Computed values

compound & system & theory & remark & result \\
\hline
platinum (111) surface, bare before adsorption, with 30.0 × 10¹⁴ O atoms/cm² adsorbed & reaction O(g) → O(surface), surface area of 0.80 nm² per cell & r2SCAN+rVV10 & this method missed its lab check; a rebuilt layer, which a real surface needn't reach; r2SCAN+rVV10's magnetism here may be an artefact & mean reaction energy (from zero up to this coverage) -3.72 eV \\
sinoite (disilicon dinitride oxide) & zinc dopant on a silicon site, charge -1, spin 1/2, about C1 symmetry, nucleus: O with 2 Si at 1.62 to 1.63 Å, 2.66 Å from the atom with the most spin & HSE06 & - & net p spin on the atom (in its PAW sphere) 0.015 electrons \\
reaction Ru(CH2CHCHCH2)(PhEt)* → Ru(CH2CHCCH2)(PhEt)* + H* on Ru(10-15) & PhEt: ethylbenzene & harmonic transition-state theory on rev-vdW-DF2 & this method missed its lab check on barriers & log10 of the forward rate constant in s⁻¹ (200 °C) 6.9; log10 of the forward rate constant in s⁻¹ (300 °C) 7.9; log10 of the forward rate constant in s⁻¹ (400 °C) 8.6; log10 of the backward rate constant in s⁻¹ (300 °C, per site at unit coverages) -4.6; log10 of the reaction probability per collision from the gas (300 °C) 0.0 \\
tetragonal (P42/nmc) Hf0.5Zr0.5O2 with Y on 6.25% of the cation sites, Sc on 6.25% of the cation sites and compensating vacancies on 3.12% of the O sites & stress-free, one quasi-random Hf14Zr14Y2Sc2O62 cell & r²SCAN & not checked against measurements; the tetragonal cell is distorted, and is tetragonal only on average & mean optical permittivity 4.80 \\